rev-vdW-DF2 predicts that the elementary step Ir(C₂H₅)(CO)₃* + H* → Ir(CO)₃* + C₂H₆* on Al/Ir-terminated IrAl(110) (remark: this method missed its lab check) has an Ea relative to separately adsorbed reactants of 1.00 eV. ωB97M-V//ωB97X-D3(BJ) predicts that the gas-phase dissociative ionization e⁻ + Mo(O)MeCl → MoMeCl⁺ + O + 2 e⁻ (remark: not checked against measurements; unsure, as CCSD(T) disagrees) has a thermodynamic energy threshold E_thr at 0 K of 14.52 eV.